Calculated properties

PBEsol on r²SCAN+rVV10 geometries run on free-standing HfO₂ slab (parent phase: polar orthorhombic Pca21, orientation: (001), cation layers: 6), polar axis ∥ c, per 1×2 cell of 52 Å²: 2 OH⁻ on the positive face, 2 H⁺ on the negative face, 2 In-for-Hf substitutions, 1 O vacancy, with In in the surface cation layer at the negative end of the polarization (remark: not checked against measurements; sensitive to the arrangement of H) finished: ΔE_vac(doped) − ΔE_vac(undoped) with ΔE_vac taken as positive minus negative polar face = -0.11 eV
LDA on r²SCAN+rVV10 geometries run on free-standing HfO₂ slab (parent phase: polar orthorhombic Pca21, orientation: (001), cation layers: 6), polar axis ∥ c, per 1×2 cell of 52 Å²: 2 OH⁻ on the positive face, 2 H⁺ on the negative face, 2 Dy-for-Hf substitutions, 1 O vacancy, with Dy in the surface cation layer at the negative end of the polarization (remark: not checked against measurements; sensitive to the arrangement of H) finished: ΔE_vac(doped) − ΔE_vac(undoped) with ΔE_vac taken as positive minus negative polar face = -0.15 eV
r²SCAN on r²SCAN+rVV10 geometries run on free-standing HfO₂ slab (parent phase: polar orthorhombic Pca21, orientation: (001), cation layers: 6), polar c axis, 1×2 supercell, 2 OH⁻ adsorbed on the positive surface and as many H⁺ on the negative, 1 Be substituting for Hf and 1 O vacancy, all per 52 Å² cell, dopants in the central layers (remark: not checked against measurements; the doped film is only metastable; sensitive to the arrangement of H; its sign can depend on which middle layer the dopants took) finished: ΔE_vac(doped) − ΔE_vac(undoped) with ΔE_vac taken as positive minus negative polar face = 0.50 eV
r²SCAN on r²SCAN+rVV10 geometries run on free-standing HfO₂ slab (parent phase: polar orthorhombic Pca21, orientation: (001), cation layers: 6), polar axis c, 1×2 cell, with 2 × (OH⁻ added on the positive face and H⁺ added on the negative face), doped with 1 La for Hf and 1 interstitial H per 52 Å² cell, dopants in the outermost cation layer at the polarization's negative face (remark: not checked against measurements; sensitive to the arrangement of H) finished: ΔE_vac(doped) − ΔE_vac(undoped) with ΔE_vac taken as positive minus negative polar face = 0.48 eV
LDA on r²SCAN+rVV10 geometries run on free-standing ZrO₂ slab (parent phase: polar orthorhombic Pca21, orientation: (001), cation layers: 6), polar axis c, 1×2 cell, with 2 × (OH⁻ added on the positive face and H⁺ added on the negative face), doped with 1 Al for Zr and 1 interstitial H per 53 Å² cell, dopants in the middle layers (remark: not checked against measurements; sensitive to the arrangement of H; its sign can depend on which middle layer the dopants took) finished: ΔE_vac(doped) − ΔE_vac(undoped) with ΔE_vac taken as positive minus negative polar face = 0.14 eV
r²SCAN+rVV10 run on a free-standing (001) film of 6 cation layers cut from polar orthorhombic (Pca21) HfO2, polar axis c, 1×2 cell, with 2 × (OH⁻ added on the positive face and H⁺ added on the negative face), doped with 1 Y for Hf and 1 interstitial H per 52 Å² cell, dopants in the middle layers (remark: not checked against measurements; includes a lasting rearrangement of the host; sensitive to the arrangement of H; its sign can depend on which middle layer the dopants took) finished: ΔE_vac(doped) − ΔE_vac(undoped) with ΔE_vac taken as positive minus negative polar face = -0.22 eV
LDA on r²SCAN+rVV10 geometries run on a free-standing (001) film of 6 cation layers cut from polar orthorhombic (Pca21) Hf0.5Zr0.5O2, polar axis c, Hf and Zr in alternate planes, 1×2 cell, with 2 × (OH⁻ added on the positive face and H⁺ added on the negative face), doped with 1 Si for Hf per 53 Å² cell, dopants in the outermost cation layer at the polarization's positive face (remark: not checked against measurements; sensitive to the arrangement of H) finished: ΔE_vac(doped) − ΔE_vac(undoped) with ΔE_vac taken as positive minus negative polar face = -0.14 eV
PBEsol on r²SCAN+rVV10 geometries run on free-standing Hf₀.₅Zr₀.₅O₂ slab (parent phase: polar orthorhombic Pca21, orientation: (100), cation layers: 6), polar axis c, Hf and Zr in alternate planes, 1×2 cell, bare, doped with 2 Gd for Hf and 1 O vacancy per 51 Å² cell, dopants in the middle layers (remark: not checked against measurements; the doped film is only metastable; its sign can depend on which middle layer the dopants took) finished: change in vacuum level difference upon doping (initially higher-E_vac face minus initially lower-E_vac face) = -0.40 eV